Calculated properties

Task: estimate the PBEsol result for ruthenium platinum nickel silicide (RuPt4Ni3Si4) (space group Pm).
Answer: calculated E_gap 0.00 eV

Q: What does PBEsol give for zinc chloride (ZnCl2) (space group Pnnm)?
A: The density ρ is 3.717 g/cm3, the avg. NN distance r_NN is 2.389 angstrom, the cell parameter a is 5.694 angstrom, the b is 6.066 angstrom, the c-axis length is 3.525 angstrom and the ⟨d⟩ from the Zn site to its 6 NNs is 2.455 angstrom.
Measurements on ZnCl2 (phase not stated) find a density of 2.91 g/cm³ (specific gravity).

Task: estimate the r2SCAN result for Mo2TiSiC4 (space group P3m1).
Answer: density of states within about 0.2 eV of the Fermi energy 0.512 states/eV per atom, G_VRH 62.00 GPa, E_Hill 169.4 GPa, C11 304.8 GPa, C12 152.3 GPa and C13 160.1 GPa

Q: What does PBEsol give for intermetallic Ti4RuRh (space group P4/mmm)?
A: The density of states within about 0.2 eV of the Fermi energy is 0.755 states/eV per atom.